1. NbS (P6̄m2): LAK (remark: not checked against measurements) ρλ along the a axis at constant λ 9.60 ×10⁻¹⁶ Ω m², product of bulk resistivity and electron mean free path for current along c, with constant mean free path 6.34 ×10⁻¹⁶ Ω m², direction-averaged ρ₀λ product (constant mean free path approximation) 8.20 ×10⁻¹⁶ Ω m²
2. YPdSn (Pnma), r2SCAN structure, axes b < a < c: HSE06 ρλ along the a axis at constant λ 19.8 ×10⁻¹⁶ Ω m², ρ₀λ product along b (constant mean free path approximation) 14.7 ×10⁻¹⁶ Ω m², product of bulk resistivity and electron mean free path for current along c, with constant mean free path 25.9 ×10⁻¹⁶ Ω m², resistivity times electron mean free path (same λ for all states, from the directional mean of the conductivity) 19.1 ×10⁻¹⁶ Ω m²
3. PtBaGe₃ (I4mm), relaxed using the r2SCAN functional: HSE06 ρλ along the a axis at constant λ 16.4 ×10⁻¹⁶ Ω m², product of bulk resistivity and electron mean free path for current along c, with constant mean free path 22.3 ×10⁻¹⁶ Ω m², resistivity times electron mean free path (same λ for all states, from the directional mean of the conductivity) 18.0 ×10⁻¹⁶ Ω m²
4. GaPtSc (Pnma), relaxed using the r2SCAN functional, b the shortest axis and c the longest: LAK ρλ along the a axis at constant λ 9.78 ×10⁻¹⁶ Ω m², ρ₀λ product along b (constant mean free path approximation) 13.7 ×10⁻¹⁶ Ω m², product of bulk resistivity and electron mean free path for current along c, with constant mean free path 22.9 ×10⁻¹⁶ Ω m², resistivity times electron mean free path (same λ for all states, from the directional mean of the conductivity) 13.7 ×10⁻¹⁶ Ω m²
5. GaPt₅P (P4/mmm), relaxed using the r2SCAN functional: LAK (remark: the lattice has imaginary phonons at 295 K in one or more functionals) ρλ along the a axis at constant λ 40.7 ×10⁻¹⁶ Ω m², product of bulk resistivity and electron mean free path for current along c, with constant mean free path 31.2 ×10⁻¹⁶ Ω m², resistivity times electron mean free path (same λ for all states, from the directional mean of the conductivity) 37.0 ×10⁻¹⁶ Ω m²
6. Sn₇La₃ (Cmmm), relaxed using the r2SCAN functional, a the shortest axis and b the longest: HSE06 ρλ along the a axis at constant λ 20.1 ×10⁻¹⁶ Ω m², ρ₀λ product along b (constant mean free path approximation) 31.4 ×10⁻¹⁶ Ω m², product of bulk resistivity and electron mean free path for current along c, with constant mean free path 24.1 ×10⁻¹⁶ Ω m², resistivity times electron mean free path (same λ for all states, from the directional mean of the conductivity) 24.4 ×10⁻¹⁶ Ω m²
7. In₂CuCa (Cmcm), relaxed using the r2SCAN functional, a the shortest axis and b the longest: r²SCAN ρλ along the a axis at constant λ 16.4 ×10⁻¹⁶ Ω m², ρ₀λ product along b (constant mean free path approximation) 21.5 ×10⁻¹⁶ Ω m², product of bulk resistivity and electron mean free path for current along c, with constant mean free path 21.7 ×10⁻¹⁶ Ω m², resistivity times electron mean free path (same λ for all states, from the directional mean of the conductivity) 19.5 ×10⁻¹⁶ Ω m²
8. LiIr (P-6m2), r2SCAN structure: r²SCAN+SOC ρλ along the a axis at constant λ 6.77 ×10⁻¹⁶ Ω m², product of bulk resistivity and electron mean free path for current along c, with constant mean free path 381 ×10⁻¹⁶ Ω m², resistivity times electron mean free path (same λ for all states, from the directional mean of the conductivity) 10.1 ×10⁻¹⁶ Ω m²
9. L21 AlNbNi₂, relaxed using the r2SCAN functional: r²SCAN (remark: the lattice has imaginary phonons at 295 K in one or more functionals) ρ₀λ product (constant mean free path approximation) 12.6 ×10⁻¹⁶ Ω m²
10. D011 NiAl₃: HSE06 (remark: not checked against measurements) ρλ along the a axis at constant λ 18.3 ×10⁻¹⁶ Ω m², ρ₀λ product along b (constant mean free path approximation) 12.4 ×10⁻¹⁶ Ω m², product of bulk resistivity and electron mean free path for current along c, with constant mean free path 15.8 ×10⁻¹⁶ Ω m², direction-averaged ρ₀λ product (constant mean free path approximation) 15.1 ×10⁻¹⁶ Ω m²
11. ScPdSi (Pnma), r2SCAN structure, axes b < a < c: PBEsol ρλ along the a axis at constant λ 29.8 ×10⁻¹⁶ Ω m², ρ₀λ product along b (constant mean free path approximation) 10.1 ×10⁻¹⁶ Ω m², product of bulk resistivity and electron mean free path for current along c, with constant mean free path 28.2 ×10⁻¹⁶ Ω m², resistivity times electron mean free path (same λ for all states, from the directional mean of the conductivity) 17.9 ×10⁻¹⁶ Ω m²
12. SnCu₄Mg (F4̄3m), relaxed using the r2SCAN functional: r²SCAN+SOC ρ₀λ product (constant mean free path approximation) 23.3 ×10⁻¹⁶ Ω m²